Simulation summary

* In2Al2P3Sb in Amm2: DFT (PBEsol) E_f -0.3 eV atom⁻¹
* Co2Cu2InTl in P-6m2: DFT (PBE) E_f 0.3 eV atom⁻¹